Calculated properties

NbW<sub>3</sub>Ti<sub>2</sub>C<sub>3</sub> (P3m1), lattice fixed to that of NbW<sub>3</sub>Mo<sub>2</sub>C<sub>3</sub> / GGA-PBEsol / bulk resistivity at room temperature 32 μΩ-cm
Nb<sub>3</sub>VZn<sub>2</sub>C<sub>2</sub> (P3m1) / GGA-PBEsol (remark: doubtful) / bulk resistivity at room temperature 75 μΩ-cm
IrCuMg<sub>4</sub> (P4/mmm), lattice fixed to that of IrCuIn<sub>4</sub> / r²SCAN / bulk resistivity at room temperature 7 μΩ-cm
CaHf<sub>2</sub>Ir<sub>2</sub> (I4/mmm) / r²SCAN / bulk resistivity at room temperature 29 μΩ-cm
Ba<sub>2</sub>MgPd (R3m) / GGA-PBEsol / bulk resistivity at room temperature 51 μΩ-cm
NbMoAs2 (P3m1) / GGA-PBEsol / bulk resistivity at room temperature 42 μΩ-cm
YRhPO (P4/nmm) / r²SCAN / bulk resistivity at room temperature 64 μΩ-cm
Zr<sub>2</sub>MgIn (Cmmm) / GGA-PBEsol / bulk resistivity at room temperature 20 μΩ-cm
HfAgInSn (Pmmm) / GGA-PBEsol / bulk resistivity at room temperature 16 μΩ-cm
Lu<sub>3</sub>SnC (Pm-3m), lattice fixed to that of Sc<sub>3</sub>SnC / GGA-PBEsol / bulk resistivity at room temperature 20 μΩ-cm
Sr4Ag2N (I4/mmm) / r²SCAN / bulk resistivity at room temperature 31 μΩ-cm
ScTa<sub>2</sub>Al<sub>4</sub> (I4/mmm) / GGA-PBEsol / bulk resistivity at room temperature 23 μΩ-cm